DFT results

BaGe$_2$ (space group P$\bar{3}$m1)
functional: r2SCAN meta-GGA
density: 5.611 g/cm^3
average distance from each atom to its closest neighbor: 2.848 angstrom
lattice constant a: 4.242 angstrom
c: 5.367 angstrom
average distance from Ge to its 3 nearest neighbors: 2.620 angstrom
measured: BaGe2 (orthorhombic BaSi2 type, Pnma): density 5.14 g/cm³

TiCu$_4$GeSe$_3$S$_3$ (space group Cm), 2 + 2 superlattice
functional: optPBE-vdW
remark: doubtful: it includes the strain energy of another functional's geometry
formation enthalpy: -0.51 eV per atom